Relaxed structures from a DFT study of Ta substituting for Si at the (112)[1-10] symmetric tilt grain boundary in C11b WSi2

They can include metastable forms and reference structures, such as a clean host or a free molecule. Learned potentials proposed many of the starting structures, and made any amorphous part.

A periodic cell (Si53TaW27), relaxed in r2SCAN:
81
Lattice="9.6348 0 0 0 9.6348 0 4.8174 4.8174 11.7056" pbc="T T T"
Si 1.639 1.643 1.254
Si 4.815 1.608 1.29
Si 7.992 1.643 1.254
Si 1.605 4.819 1.29
Si 4.815 4.819 1.289
Si 8.026 4.819 1.29
Si 1.639 7.996 1.253
Si 4.816 8.03 1.29
Si 7.992 7.995 1.254
Si 3.219 3.222 2.613
Si 6.412 3.222 2.614
Si 9.633 3.195 2.607
Si 3.219 6.416 2.613
Si 6.412 6.416 2.613
Si 9.633 6.442 2.607
Si 3.192 9.636 2.607
Si 6.439 9.636 2.607
Ta 9.632 9.636 2.601
W 1.633 1.637 3.941
W 4.815 1.607 3.901
W 7.998 1.637 3.942
W 4.815 4.819 3.906
W 8.027 4.819 3.901
W 11.238 4.819 3.901
W 1.633 8.001 3.942
W 4.815 8.031 3.901
W 7.998 8.001 3.941
Si 3.225 3.229 5.201
Si 6.405 3.229 5.201
Si 9.633 3.232 5.213
Si 3.225 6.409 5.201
Si 6.405 6.409 5.201
Si 9.633 6.406 5.213
Si 3.228 9.636 5.213
Si 6.402 9.636 5.213
Si 9.633 9.636 5.232
Si 4.815 4.819 6.523
Si 8.029 4.819 6.522
Si 11.237 4.819 6.522
Si 4.816 8.032 6.522
Si 8.022 8.025 6.532
Si 11.243 8.025 6.533
Si 4.815 11.24 6.522
Si 8.022 11.247 6.533
Si 11.244 11.247 6.532
W 6.421 3.213 7.806
W 12.844 3.213 7.805
W 6.422 6.425 7.805
W 9.633 6.425 7.811
W 12.844 6.425 7.806
W 6.421 9.636 7.811
W 9.633 9.636 7.799
W 12.844 9.636 7.811
W 9.633 12.848 7.811
Si 4.815 4.819 9.079
Si 8.027 4.819 9.093
Si 11.238 4.819 9.093
Si 4.815 8.031 9.093
Si 8.028 8.032 9.095
Si 11.237 8.032 9.095
Si 4.815 11.242 9.093
Si 8.028 11.241 9.096
Si 11.237 11.241 9.095
Si 6.429 6.433 10.402
Si 9.633 6.422 10.412
Si 12.836 6.433 10.403
Si 6.419 9.636 10.412
Si 9.633 9.636 10.407
Si 12.846 9.636 10.412
Si 6.429 12.84 10.402
Si 9.633 12.85 10.412
Si 12.836 12.84 10.402
W 4.815 4.819 11.666
W 8.041 4.819 11.695
W 11.224 4.819 11.696
W 4.815 8.045 11.696
W 8.032 8.036 11.703
W 11.233 8.036 11.703
W 4.815 11.227 11.695
W 8.032 11.237 11.703
W 11.233 11.237 11.703

A periodic cell (Si111TaW56), relaxed in r2SCAN with the first 20 atoms held:
168
Lattice="9.0838 0 0 4.5419 9.0292 0 0 0 28.2656" pbc="T T T"
W 1.135 0.499 0
W 5.677 0.499 0
W 5.677 5.014 0
W 10.219 5.014 0
Si 3.406 3.992 1.119
Si 7.948 3.992 1.119
Si 7.948 8.506 1.119
Si 12.49 8.506 1.119
Si 5.677 2.716 1.341
Si 10.219 2.716 1.341
Si 5.677 7.231 1.341
Si 10.219 7.231 1.341
Si 5.677 2.716 26.925
Si 10.219 2.716 26.925
Si 5.677 7.231 26.925
Si 10.219 7.231 26.925
Si 3.406 3.992 27.147
Si 7.948 3.992 27.147
Si 7.948 8.506 27.147
Si 12.49 8.506 27.147
W 3.406 1.677 2.209
W 7.948 1.677 2.209
W 3.406 6.192 2.209
W 7.948 6.192 2.208
Si 1.135 0.54 2.759
Si 5.677 0.54 2.757
Si 5.677 5.055 2.758
Si 10.219 5.054 2.758
Si 3.406 3.943 3.551
Si 7.948 3.943 3.551
Si 7.948 8.458 3.553
Si 12.49 8.458 3.553
W 5.677 2.807 4.092
W 10.219 2.807 4.094
W 5.677 7.321 4.091
W 10.219 7.321 4.093
Si 3.405 1.686 4.752
Si 7.948 1.686 4.752
Si 3.405 6.2 4.75
Si 7.948 6.201 4.75
Si 1.135 0.548 5.423
Si 5.677 0.545 5.412
Si 5.677 5.061 5.414
Si 10.219 5.06 5.414
W 3.405 3.947 6.098
W 7.948 3.947 6.098
W 7.947 8.463 6.098
W 12.49 8.463 6.098
Si 5.677 2.824 6.704
Si 10.218 2.827 6.709
Si 5.677 7.342 6.697
Si 10.218 7.341 6.709
Si 3.407 1.686 7.397
Si 7.946 1.686 7.397
Si 3.404 6.205 7.401
Si 7.949 6.205 7.401
W 1.135 0.572 8.037
W 5.676 0.568 8.014
W 5.676 5.081 8.013
W 10.218 5.082 8.022
Si 3.409 3.971 8.698
Si 7.944 3.971 8.698
Si 7.944 8.491 8.706
Si 12.492 8.49 8.706
Si 10.218 2.807 9.337
Si 5.676 7.342 9.288
Si 5.676 2.827 9.357
Si 10.218 7.341 9.356
W 3.401 1.71 10.022
W 7.951 1.71 10.022
W 3.408 6.231 10.016
W 7.944 6.231 10.015
Si 5.676 0.564 10.556
Si 5.676 5.095 10.576
Si 10.218 5.088 10.563
Si 1.134 0.592 10.709
Si 3.409 3.978 11.351
Si 7.943 3.978 11.351
Si 7.936 8.498 11.357
Si 12.5 8.498 11.357
W 5.676 2.829 11.888
W 10.218 2.866 11.912
W 5.676 7.296 11.86
W 10.218 7.35 11.904
Si 3.39 1.757 12.711
Si 7.962 1.757 12.711
Si 3.361 6.294 12.759
Si 7.991 6.293 12.759
Si 5.675 0.533 12.987
Si 5.676 5.006 13.006
Si 10.218 5.048 13.008
Ta 1.133 1.284 14.132
W 3.379 4.019 14.132
W 7.973 4.019 14.132
Si 5.675 7.746 14.133
W 8.066 8.526 14.132
W 12.369 8.526 14.132
Si 5.676 0.533 15.278
Si 5.676 5.006 15.26
Si 10.218 5.048 15.258
Si 3.361 6.294 15.506
Si 7.991 6.293 15.505
Si 3.389 1.757 15.554
Si 7.962 1.757 15.554
W 5.676 2.829 16.377
W 10.218 2.866 16.353
W 5.676 7.295 16.405
W 10.218 7.35 16.361
Si 3.409 3.977 16.915
Si 7.943 3.977 16.915
Si 7.936 8.498 16.908
Si 12.5 8.498 16.908
Si 1.134 0.592 17.556
Si 5.676 0.564 17.709
Si 5.676 5.095 17.689
Si 10.218 5.088 17.703
W 3.401 1.71 18.243
W 7.951 1.71 18.243
W 3.408 6.231 18.25
W 7.944 6.231 18.25
Si 5.676 2.827 18.908
Si 10.218 2.807 18.928
Si 10.218 7.341 18.909
Si 5.676 7.343 18.978
Si 3.408 3.971 19.567
Si 7.944 3.971 19.567
Si 7.944 8.491 19.559
Si 12.492 8.491 19.559
W 1.134 0.572 20.228
W 10.218 5.082 20.244
W 5.676 0.568 20.252
W 5.676 5.08 20.253
Si 3.407 1.686 20.869
Si 7.945 1.686 20.869
Si 3.404 6.205 20.865
Si 7.949 6.205 20.865
Si 5.676 2.824 21.562
Si 10.218 2.827 21.556
Si 5.676 7.342 21.568
Si 10.218 7.341 21.557
W 3.405 3.947 22.168
W 7.948 3.947 22.168
W 7.947 8.463 22.168
W 12.49 8.463 22.168
Si 1.135 0.548 22.842
Si 5.677 0.545 22.853
Si 5.677 5.061 22.852
Si 10.219 5.06 22.851
Si 3.405 1.687 23.514
Si 7.948 1.687 23.514
Si 3.405 6.201 23.515
Si 7.948 6.201 23.515
W 5.677 2.807 24.173
W 10.219 2.806 24.171
W 5.677 7.322 24.174
W 10.219 7.321 24.172
Si 3.406 3.942 24.714
Si 7.948 3.942 24.714
Si 7.948 8.458 24.713
Si 12.49 8.458 24.713
Si 1.135 0.541 25.506
Si 5.677 0.54 25.508
Si 5.677 5.055 25.508
Si 10.219 5.054 25.507
W 3.406 1.678 26.057
W 7.948 1.678 26.057
W 3.406 6.192 26.057
W 7.948 6.192 26.057

A periodic cell (Si111TaW56), relaxed in r2SCAN with the first 20 atoms held:
168
Lattice="9.0838 0 0 4.5419 9.0292 0 0 0 28.2656" pbc="T T T"
W 1.135 0.499 0
W 5.677 0.499 0
W 5.677 5.014 0
W 10.219 5.014 0
Si 3.406 3.992 1.119
Si 7.948 3.992 1.119
Si 7.948 8.506 1.119
Si 12.49 8.506 1.119
Si 5.677 2.716 1.341
Si 10.219 2.716 1.341
Si 5.677 7.231 1.341
Si 10.219 7.231 1.341
Si 5.677 2.716 26.925
Si 10.219 2.716 26.925
Si 5.677 7.231 26.925
Si 10.219 7.231 26.925
Si 3.406 3.992 27.147
Si 7.948 3.992 27.147
Si 7.948 8.506 27.147
Si 12.49 8.506 27.147
W 3.406 1.677 2.207
W 7.948 1.677 2.207
W 3.406 6.192 2.206
W 7.948 6.192 2.207
Si 1.135 0.539 2.755
Si 5.677 0.539 2.755
Si 5.677 5.053 2.753
Si 10.219 5.053 2.753
Si 7.948 3.942 3.549
Si 12.489 8.458 3.549
Si 3.406 3.942 3.552
Si 7.948 8.458 3.551
W 5.676 2.805 4.09
W 10.219 2.805 4.09
W 5.677 7.321 4.089
W 10.219 7.321 4.089
Si 7.947 1.685 4.749
Si 3.406 6.2 4.745
Si 7.948 6.201 4.75
Si 3.406 1.684 4.75
Si 1.136 0.545 5.41
Si 5.675 0.545 5.41
Si 5.678 5.058 5.404
Si 10.217 5.058 5.404
W 3.405 3.945 6.096
W 7.947 3.942 6.091
W 7.947 8.463 6.096
W 12.489 8.462 6.096
Si 5.674 2.823 6.705
Si 10.22 2.823 6.705
Si 5.679 7.342 6.702
Si 10.216 7.342 6.702
Si 3.405 1.692 7.407
Si 7.947 1.685 7.397
Si 3.405 6.191 7.369
Si 7.947 6.2 7.396
W 1.139 0.564 8.015
W 5.672 0.564 8.015
W 5.682 5.081 7.998
W 10.213 5.081 7.998
Si 3.405 3.968 8.738
Si 7.947 3.957 8.688
Si 7.947 8.487 8.701
Si 12.489 8.49 8.688
Si 5.664 2.819 9.358
Si 10.23 2.819 9.358
Si 5.682 7.343 9.355
Si 10.212 7.343 9.355
W 3.405 1.698 10.041
W 7.947 1.698 10.016
W 3.405 6.224 9.979
W 7.947 6.212 10.025
Si 5.7 5.069 10.526
Si 10.194 5.069 10.526
Si 1.126 0.553 10.571
Si 5.684 0.553 10.571
Si 12.489 8.48 11.345
Si 7.947 3.973 11.362
Si 7.947 8.477 11.369
Ta 3.405 4.128 11.625
W 5.735 2.786 11.911
W 10.159 2.786 11.91
W 5.684 7.338 11.912
W 10.209 7.338 11.912
Si 3.406 1.764 12.797
Si 7.947 1.775 12.812
Si 7.947 6.302 12.796
Si 3.405 6.394 12.905
Si 1.122 0.493 13.023
Si 5.689 0.493 13.023
Si 5.676 5.022 13.013
Si 10.218 5.022 13.014
W 7.947 4.002 14.131
W 7.947 8.531 14.143
W 12.489 8.529 14.176
W 3.405 4.011 14.315
Si 1.139 0.526 15.269
Si 5.673 0.526 15.269
Si 5.672 5.044 15.261
Si 10.223 5.043 15.261
Si 3.406 1.774 15.538
Si 7.948 1.802 15.504
Si 3.406 6.309 15.549
Si 7.948 6.304 15.488
W 5.675 2.835 16.37
W 10.22 2.835 16.37
W 5.679 7.356 16.369
W 10.215 7.356 16.37
Si 7.947 3.974 16.908
Si 7.947 8.482 16.923
Si 12.489 8.492 16.924
Si 3.405 3.973 16.958
Si 1.132 0.571 17.709
Si 5.679 0.571 17.709
Si 5.679 5.088 17.707
Si 10.216 5.088 17.707
W 7.947 6.222 18.246
W 3.406 1.705 18.254
W 7.947 1.71 18.252
W 3.406 6.226 18.267
Si 5.677 2.829 18.914
Si 10.218 2.829 18.914
Si 5.677 7.344 18.914
Si 10.218 7.344 18.914
Si 3.406 3.969 19.582
Si 7.948 3.969 19.571
Si 7.948 8.481 19.575
Si 12.49 8.485 19.577
W 1.136 0.569 20.255
W 5.676 0.569 20.255
W 5.677 5.083 20.255
W 10.218 5.083 20.255
Si 3.406 1.687 20.872
Si 7.948 1.689 20.868
Si 3.406 6.205 20.872
Si 7.948 6.202 20.867
Si 5.677 2.828 21.562
Si 10.218 2.827 21.562
Si 5.677 7.342 21.562
Si 10.218 7.342 21.562
W 3.406 3.948 22.175
W 7.948 3.948 22.173
W 7.948 8.462 22.173
W 12.49 8.463 22.174
Si 1.135 0.547 22.856
Si 5.677 0.547 22.856
Si 5.677 5.061 22.856
Si 10.219 5.061 22.856
Si 3.406 1.687 23.517
Si 7.948 1.687 23.517
Si 3.406 6.202 23.518
Si 7.948 6.202 23.516
W 5.677 2.807 24.177
W 10.219 2.807 24.177
W 5.677 7.322 24.177
W 10.219 7.322 24.177
Si 3.406 3.943 24.717
Si 7.948 3.943 24.715
Si 7.948 8.458 24.716
Si 12.49 8.459 24.716
Si 1.135 0.54 25.51
Si 5.677 0.54 25.51
Si 5.677 5.055 25.51
Si 10.219 5.055 25.51
W 3.406 1.678 26.06
W 7.948 1.678 26.06
W 3.406 6.192 26.06
W 7.948 6.192 26.06

A periodic cell (Si111TaW56), relaxed in r2SCAN with the first 20 atoms held:
168
Lattice="9.0838 0 0 4.5419 9.0292 0 0 0 28.2656" pbc="T T T"
W 1.135 0.499 0
W 5.677 0.499 0
W 5.677 5.014 0
W 10.219 5.014 0
Si 3.406 3.992 1.119
Si 7.948 3.992 1.119
Si 7.948 8.506 1.119
Si 12.49 8.506 1.119
Si 5.677 2.716 1.341
Si 10.219 2.716 1.341
Si 5.677 7.231 1.341
Si 10.219 7.231 1.341
Si 5.677 2.716 26.925
Si 10.219 2.716 26.925
Si 5.677 7.231 26.925
Si 10.219 7.231 26.925
Si 3.406 3.992 27.147
Si 7.948 3.992 27.147
Si 7.948 8.506 27.147
Si 12.49 8.506 27.147
W 3.406 1.677 2.209
W 7.948 1.677 2.209
W 3.406 6.191 2.21
W 7.948 6.191 2.21
Si 1.135 0.539 2.756
Si 5.677 0.539 2.756
Si 5.677 5.054 2.756
Si 10.219 5.054 2.756
Si 3.406 3.942 3.551
Si 7.948 3.942 3.551
Si 7.948 8.456 3.551
Si 12.49 8.457 3.552
W 5.677 2.805 4.094
W 10.219 2.805 4.093
W 5.677 7.321 4.093
W 10.219 7.321 4.093
Si 3.406 1.684 4.749
Si 7.948 1.685 4.751
Si 3.406 6.2 4.751
Si 7.948 6.2 4.75
Si 1.135 0.544 5.413
Si 5.677 0.544 5.413
Si 5.677 5.059 5.412
Si 10.218 5.059 5.412
W 3.405 3.946 6.098
W 7.947 3.946 6.098
W 7.947 8.459 6.096
W 12.489 8.461 6.099
Si 5.677 2.825 6.704
Si 10.217 2.825 6.704
Si 5.677 7.34 6.705
Si 10.218 7.34 6.705
Si 3.405 1.679 7.389
Si 7.947 1.686 7.401
Si 3.405 6.201 7.401
Si 7.947 6.199 7.4
W 1.135 0.565 8.019
W 5.676 0.565 8.019
W 5.676 5.083 8.019
W 10.219 5.083 8.019
Si 3.405 3.967 8.69
Si 7.947 3.967 8.695
Si 7.947 8.476 8.693
Si 12.489 8.479 8.692
Si 5.682 2.828 9.346
Si 10.212 2.828 9.346
Si 5.673 7.339 9.354
Si 10.221 7.339 9.354
W 3.405 1.708 10.003
W 7.947 1.703 10.017
W 3.405 6.207 10.025
W 7.947 6.223 10.026
Si 1.143 0.568 10.57
Si 5.667 0.568 10.57
Si 5.674 5.086 10.569
Si 10.22 5.086 10.569
Si 7.947 3.978 11.341
Si 12.489 8.479 11.329
Si 3.405 3.99 11.372
Si 7.947 8.453 11.371
W 5.706 2.851 11.914
W 10.188 2.851 11.914
W 5.66 7.335 11.898
W 10.234 7.334 11.898
Ta 3.405 1.75 12.809
Si 7.947 1.808 12.782
Si 3.405 6.314 12.791
Si 7.947 6.3 12.787
Si 1.037 0.488 13.009
Si 5.772 0.488 13.009
Si 5.69 5.059 13.02
Si 10.204 5.059 13.02
W 7.947 4.018 14.126
W 12.489 8.547 14.114
W 3.405 4.057 14.169
W 7.947 8.497 14.17
Si 1.148 0.533 15.27
Si 5.663 0.533 15.27
Si 5.687 5.047 15.266
Si 10.208 5.047 15.266
Si 7.948 1.808 15.49
Si 3.406 6.333 15.501
Si 7.948 6.305 15.51
Si 3.406 1.804 15.557
W 5.683 2.844 16.368
W 10.212 2.844 16.369
W 5.679 7.361 16.363
W 10.216 7.361 16.364
Si 3.406 3.992 16.917
Si 7.947 3.982 16.916
Si 7.948 8.491 16.93
Si 12.489 8.499 16.909
Si 1.13 0.574 17.711
Si 5.682 0.574 17.711
Si 5.676 5.096 17.706
Si 10.219 5.096 17.706
W 3.406 1.716 18.246
W 7.948 1.711 18.242
W 3.406 6.231 18.248
W 7.948 6.226 18.248
Si 5.679 2.835 18.909
Si 10.217 2.835 18.909
Si 5.677 7.347 18.911
Si 10.219 7.348 18.911
Si 3.406 3.975 19.572
Si 7.948 3.973 19.571
Si 7.948 8.489 19.574
Si 12.49 8.488 19.571
W 1.136 0.573 20.252
W 5.676 0.573 20.252
W 5.677 5.087 20.251
W 10.219 5.087 20.251
Si 3.406 1.693 20.869
Si 7.948 1.691 20.865
Si 3.406 6.207 20.866
Si 7.948 6.206 20.866
Si 5.677 2.83 21.559
Si 10.219 2.83 21.559
Si 5.677 7.345 21.56
Si 10.219 7.345 21.56
W 3.406 3.951 22.17
W 7.948 3.95 22.169
W 7.948 8.465 22.171
W 12.49 8.465 22.17
Si 1.135 0.549 22.854
Si 5.677 0.549 22.854
Si 5.677 5.063 22.853
Si 10.219 5.063 22.853
Si 3.406 1.689 23.516
Si 7.948 1.689 23.515
Si 3.406 6.204 23.515
Si 7.948 6.203 23.515
W 5.677 2.809 24.174
W 10.219 2.809 24.174
W 5.677 7.323 24.174
W 10.219 7.323 24.174
Si 3.406 3.945 24.715
Si 7.948 3.945 24.714
Si 7.948 8.459 24.715
Si 12.49 8.459 24.714
Si 1.135 0.541 25.509
Si 5.677 0.541 25.509
Si 5.677 5.056 25.509
Si 10.219 5.056 25.509
W 3.406 1.678 26.058
W 7.948 1.678 26.058
W 3.406 6.193 26.058
W 7.948 6.193 26.058

A periodic cell (Si111TaW56), relaxed in r2SCAN with the first 20 atoms held:
168
Lattice="9.0838 0 0 4.5419 9.0292 0 0 0 28.2656" pbc="T T T"
W 1.135 0.499 0
W 5.677 0.499 0
W 5.677 5.014 0
W 10.219 5.014 0
Si 3.406 3.992 1.119
Si 7.948 3.992 1.119
Si 7.948 8.506 1.119
Si 12.49 8.506 1.119
Si 5.677 2.716 1.341
Si 10.219 2.716 1.341
Si 5.677 7.231 1.341
Si 10.219 7.231 1.341
Si 5.677 2.716 26.925
Si 10.219 2.716 26.925
Si 5.677 7.231 26.925
Si 10.219 7.231 26.925
Si 3.406 3.992 27.147
Si 7.948 3.992 27.147
Si 7.948 8.506 27.147
Si 12.49 8.506 27.147
W 3.407 1.678 2.209
W 7.947 1.678 2.209
W 3.405 6.194 2.212
W 7.949 6.194 2.212
Si 1.135 0.54 2.74
Si 5.677 5.053 2.75
Si 5.677 0.541 2.756
Si 10.219 5.059 2.755
Si 3.406 3.947 3.55
Si 7.947 3.947 3.55
Si 7.949 8.461 3.554
Si 12.489 8.461 3.554
W 5.677 2.808 4.096
W 10.219 2.812 4.086
W 5.677 7.322 4.086
W 10.219 7.328 4.101
Si 3.409 1.693 4.75
Si 7.945 1.693 4.75
Si 3.406 6.207 4.753
Si 7.948 6.207 4.753
Si 1.135 0.545 5.363
Si 5.677 0.545 5.422
Si 5.677 5.061 5.41
Si 10.219 5.071 5.416
W 3.412 3.959 6.098
W 7.942 3.96 6.098
W 7.947 8.465 6.113
W 12.49 8.465 6.113
Si 5.677 2.821 6.7
Si 10.219 2.851 6.689
Si 5.677 7.331 6.686
Si 10.219 7.345 6.72
Si 3.422 1.707 7.385
Si 7.931 1.706 7.385
Si 3.399 6.206 7.411
Si 7.954 6.206 7.411
W 1.135 0.595 7.9
W 5.677 0.572 8.038
W 5.676 5.073 8.019
W 10.219 5.079 8.026
Si 3.402 3.976 8.705
Si 7.952 3.976 8.706
Si 7.934 8.495 8.732
Si 12.503 8.495 8.733
Si 5.676 7.191 9.319
Si 5.677 2.83 9.372
Si 10.218 2.845 9.37
Si 10.218 7.344 9.383
W 3.432 1.736 10.023
W 7.921 1.736 10.024
W 3.389 6.206 10.045
W 7.964 6.206 10.044
Ta 1.136 0.429 10.456
Si 5.677 0.561 10.59
Si 5.676 5.06 10.61
Si 10.218 5.074 10.585
Si 3.404 3.973 11.385
Si 7.948 3.973 11.385
Si 7.971 8.473 11.461
Si 12.466 8.473 11.46
W 5.676 2.814 11.929
W 10.218 2.831 11.934
W 10.218 7.341 11.935
W 5.676 7.3 11.99
Si 3.399 1.787 12.833
Si 7.954 1.787 12.833
Si 3.396 6.288 12.835
Si 7.957 6.287 12.835
Si 1.134 0.506 13.047
Si 5.676 0.516 13.04
Si 5.676 4.989 13.049
Si 10.218 5.02 13.033
W 3.401 4.004 14.155
W 7.951 4.004 14.156
W 7.954 8.518 14.183
W 12.482 8.518 14.184
Si 1.135 0.518 15.28
Si 5.676 0.515 15.277
Si 5.676 5.037 15.281
Si 10.218 5.03 15.274
Si 3.407 1.788 15.509
Si 7.946 1.788 15.509
Si 3.403 6.298 15.511
Si 7.95 6.298 15.511
W 5.676 2.83 16.368
W 10.218 2.829 16.367
W 5.676 7.344 16.37
W 10.218 7.342 16.371
Si 3.405 3.966 16.918
Si 7.947 3.966 16.918
Si 7.948 8.481 16.923
Si 12.487 8.481 16.923
Si 1.134 0.565 17.713
Si 5.676 0.564 17.711
Si 5.676 5.078 17.714
Si 10.218 5.077 17.711
W 3.405 1.702 18.252
W 7.947 1.702 18.252
W 3.405 6.216 18.251
W 7.947 6.216 18.251
Si 5.676 2.821 18.912
Si 10.218 2.822 18.912
Si 5.676 7.336 18.913
Si 10.218 7.336 18.913
Si 3.405 3.963 19.574
Si 7.947 3.963 19.574
Si 7.947 8.477 19.574
Si 12.489 8.477 19.574
W 1.135 0.562 20.255
W 5.676 0.562 20.255
W 5.676 5.077 20.255
W 10.218 5.077 20.254
Si 3.406 1.683 20.868
Si 7.947 1.683 20.868
Si 3.406 6.197 20.868
Si 7.948 6.197 20.868
Si 5.676 2.822 21.561
Si 10.218 2.822 21.561
Si 5.677 7.337 21.561
Si 10.218 7.337 21.561
W 3.406 3.943 22.173
W 7.947 3.943 22.173
W 7.948 8.458 22.173
W 12.489 8.458 22.173
Si 1.135 0.543 22.855
Si 5.677 0.543 22.855
Si 5.677 5.057 22.855
Si 10.219 5.057 22.855
Si 3.406 1.684 23.516
Si 7.948 1.684 23.516
Si 3.406 6.198 23.516
Si 7.948 6.198 23.516
W 5.677 2.804 24.177
W 10.219 2.804 24.177
W 5.677 7.319 24.177
W 10.219 7.319 24.177
Si 3.406 3.941 24.715
Si 7.948 3.941 24.715
Si 7.948 8.456 24.715
Si 12.49 8.456 24.715
Si 1.135 0.539 25.508
Si 5.677 0.539 25.509
Si 5.677 5.053 25.508
Si 10.219 5.053 25.509
W 3.406 1.677 26.06
W 7.948 1.677 26.06
W 3.406 6.191 26.059
W 7.948 6.191 26.059

A slab (Si111TaW56), relaxed in r2SCAN with the first 20 atoms held:
168
Lattice="9.0838 0 0 4.5419 9.0292 0 0 0 40.47" pbc="T T F"
Si 5.676 2.762 17.906
Si 10.218 2.762 17.906
Si 5.676 7.276 17.906
Si 10.218 7.276 17.906
Si 3.405 4.038 18.129
Si 7.947 4.038 18.129
Si 7.947 8.552 18.129
Si 12.489 8.552 18.129
W 1.134 0.542 19.252
W 5.676 0.542 19.252
W 5.676 5.057 19.252
W 10.218 5.057 19.252
Si 3.405 4.036 20.371
Si 7.947 4.036 20.371
Si 7.947 8.551 20.371
Si 12.489 8.551 20.371
Si 5.676 2.761 20.596
Si 10.218 2.761 20.596
Si 5.676 7.275 20.596
Si 10.218 7.275 20.596
Si 3.405 2.213 6.502
Si 7.947 2.213 6.502
Si 3.405 6.727 6.502
Si 7.947 6.727 6.502
W 5.676 2.813 7.374
W 10.218 2.813 7.374
W 5.676 7.327 7.374
W 10.218 7.327 7.374
Si 3.405 4.01 7.986
Si 7.947 4.01 7.986
Si 7.947 8.525 7.986
Si 12.489 8.525 7.986
Si 1.134 0.6 8.485
Si 5.676 0.6 8.485
Si 5.676 5.115 8.485
Si 10.218 5.115 8.485
W 3.405 1.739 9.262
W 7.947 1.739 9.262
W 3.405 6.254 9.262
W 7.947 6.254 9.262
Si 5.676 2.853 9.885
Si 10.218 2.853 9.885
Si 5.676 7.367 9.885
Si 10.218 7.367 9.885
Si 3.405 3.996 10.536
Si 7.947 3.996 10.536
Si 7.947 8.51 10.536
Si 12.489 8.51 10.536
W 1.135 0.604 11.209
W 5.676 0.604 11.209
W 5.676 5.119 11.209
W 10.218 5.119 11.209
Si 3.405 1.728 11.841
Si 7.947 1.728 11.841
Si 3.405 6.243 11.841
Si 7.947 6.243 11.841
Si 5.676 2.861 12.528
Si 10.218 2.861 12.528
Si 5.676 7.376 12.528
Si 10.218 7.376 12.528
W 3.405 3.992 13.15
W 7.947 3.992 13.15
W 7.947 8.507 13.15
W 12.489 8.507 13.15
Si 1.134 0.593 13.814
Si 5.676 0.593 13.814
Si 5.676 5.107 13.814
Si 10.218 5.107 13.814
Si 3.405 1.728 14.492
Si 7.947 1.728 14.492
Si 3.405 6.242 14.492
Si 7.947 6.242 14.492
W 5.676 2.853 15.15
W 10.218 2.853 15.15
W 5.676 7.368 15.15
W 10.218 7.368 15.15
Si 3.405 3.988 15.692
Si 7.947 3.988 15.692
Si 7.947 8.503 15.692
Si 12.489 8.503 15.692
Si 1.134 0.586 16.481
Si 5.676 0.586 16.481
Si 5.676 5.101 16.48
Si 10.218 5.101 16.48
W 3.405 1.722 17.039
W 7.947 1.722 17.039
W 3.405 6.237 17.039
W 7.947 6.237 17.039
W 3.405 1.721 21.463
W 7.947 1.721 21.463
W 3.405 6.236 21.463
W 7.947 6.236 21.463
Si 1.134 0.584 22.019
Si 5.676 0.585 22.018
Si 5.676 5.1 22.02
Si 10.218 5.099 22.017
Si 3.405 3.987 22.808
Si 7.946 3.987 22.808
Si 7.946 8.501 22.809
Si 12.489 8.501 22.809
W 5.676 2.852 23.352
W 10.218 2.851 23.351
W 5.676 7.366 23.353
W 10.218 7.366 23.351
Si 3.404 1.729 24.008
Si 7.947 1.729 24.008
Si 3.405 6.244 24.009
Si 7.946 6.244 24.009
Si 1.134 0.593 24.691
Si 5.676 0.592 24.682
Si 5.675 5.108 24.687
Si 10.217 5.106 24.68
W 3.405 3.993 25.353
W 7.945 3.993 25.353
W 7.947 8.506 25.355
W 12.487 8.506 25.355
Si 5.675 2.871 25.977
Si 10.217 2.868 25.972
Si 5.675 7.383 25.979
Si 10.217 7.384 25.974
Si 3.405 1.729 26.651
Si 7.946 1.729 26.651
Si 3.409 6.247 26.658
Si 7.942 6.247 26.658
W 1.133 0.613 27.294
W 5.675 0.613 27.293
W 5.675 5.13 27.301
W 10.217 5.125 27.293
Si 3.408 4.002 27.955
Si 7.943 4.002 27.955
Si 7.939 8.519 27.962
Si 12.496 8.518 27.962
Si 10.217 2.843 28.595
Si 5.675 2.866 28.625
Si 5.675 7.387 28.637
Si 10.217 7.378 28.616
W 3.399 1.741 29.25
W 7.951 1.74 29.25
W 3.406 6.251 29.258
W 7.945 6.251 29.258
Si 5.675 0.611 29.919
Si 10.217 5.135 29.895
Si 5.675 5.148 29.975
Si 1.134 0.633 30.055
Si 3.432 3.994 30.584
Si 7.918 3.994 30.584
Si 7.934 8.496 30.582
Si 12.501 8.495 30.582
W 5.675 2.847 31.208
W 10.217 2.883 31.184
W 5.676 7.412 31.229
W 10.217 7.368 31.196
Si 3.404 1.685 31.907
Si 7.946 1.686 31.906
Si 3.391 6.225 31.978
Si 7.96 6.225 31.978
Si 5.675 0.606 32.476
Si 10.217 5.144 32.456
Si 5.675 5.244 32.665
Ta 1.132 1.003 33.081
W 3.392 3.923 33.073
W 7.958 3.922 33.074
W 7.964 8.448 33.076
W 12.47 8.448 33.076
Si 5.675 3.285 33.917
Si 5.675 7.565 33.862
Si 10.217 7.882 34.008
Si 10.217 3.47 34.085
